Computed values

WPO₅F (P2₁/c, no. 14) / HSE06+D3 / net spin moment 0.0 μ_B/atom
hafnium(IV) nitride (R3̄m, no. 166) / r²SCAN+rVV10 / net spin moment 0.0 μ_B/atom
In₂₄GeBi₂₂Te (Pmm2, no. 25) / r²SCAN+rVV10 / net spin moment 0.0 μ_B/atom
GaTh₂Hf₃N₃ (Cmcm, no. 63) / DFT-r2SCAN / net spin moment 0.0 μ_B/atom
SrAl2ThO6 (Cmcm) / PBE0 / net spin moment 0.0 μ_B/atom
CuZnRhO₃ (R3m, no. 160) / DFT-HSE06 / net spin moment 0.0 μ_B/atom
ordered Mg₀.₉₃₇₅Zn₀.₀₆₂₅S (I4̄3m, no. 217) / DFT-r2SCAN / net spin moment 0.0 μ_B/atom
PbLa2S4 (I-42d) / DFT-r2SCAN / net spin moment 0.0 μ_B/atom
magnesium orthostannate (Pnma, no. 62) / DFT-HSE06 / net spin moment 0.0 μ_B/atom
NaBa₃SrSiS₄ (I4̄, no. 82) / DFT-r2SCAN / net spin moment 0.0 μ_B/atom
Zr2Mo2C3 (C2/m) / DFT-r2SCAN / net spin moment 0.0 μ_B/atom
K₃Mn₂Si₂O₈ (P4̄, no. 81) / r²SCAN+U / net spin moment 0.0 μ_B/atom
chalcopyrite CuBS₂ / DFT-r2SCAN / net spin moment 0.0 μ_B/atom
SrCuC (P3̄m1, no. 164) / DFT-r2SCAN / net spin moment 0.0 μ_B/atom
SrCuZnGaS₄ (P3₁, no. 144) / DFT-r2SCAN / net spin moment 0.0 μ_B/atom
KLi₃In₄Te₈ (P4̄, no. 81) / r²SCAN+rVV10 / net spin moment 0.0 μ_B/atom
ordered BeTe₀.₂₅Se₀.₇₅ (P3m1, no. 156) / r²SCAN+rVV10 / net spin moment 0.0 μ_B/atom
Sr₅CaCu₁₂Si₆Se₂₄ (C2, no. 5) / DFT (LDA) / net spin moment 0.0 μ_B/atom
Sc₆VTe₇I₇ (R32, no. 155) / r²SCAN+D4 / net spin moment 0.0 μ_B/atom
CuVO₃ (Imma, no. 74) / r²SCAN+U / net spin moment 0.0 μ_B/atom
TaNi₂Ru (P4/mmm, no. 123) / DFT-PBEsol / net spin moment 0.0 μ_B/atom
Ba3Ge2O4 (R-3m) / r²SCAN+rVV10 / net spin moment 0.0 μ_B/atom
KZr₂Se₄ (Cmcm, no. 63) / r²SCAN+rVV10 (remark: the magnetic order is undecided) / net spin moment 0.1 μ_B/atom
TiV₂Tc₃ (P3̄m1, no. 164) / DFT-r2SCAN / net spin moment 0.0 μ_B/atom